{"compound": "stillwellite-type BGeLaO5", "space_group": "P31, #144", "method": "r2SCAN", "theoretical bandgap energy [eV]": 4.9}